Calculated properties

dangling bond on a Ga atom bonded to three N, with O added, near the interface of SiO2 on the polar orientations of Al0.25Ga0.75N, Al0.25Ga0.75N side of interface 1 with SiO2 (Al0.25Ga0.75N(0001), metal polarity), distance 0.6 Å
functional: r2SCAN
remark: one site in one model; a lower structure may be missing; the passivant also bonds to other atoms; the passivant doesn't stay bonded at the defect; the defect moves or rebonds away from this site; the same calculation in HSE06 missed its lab check
transition level above valence band of Al0.25Ga0.75N (+1/-1): 0.62 eV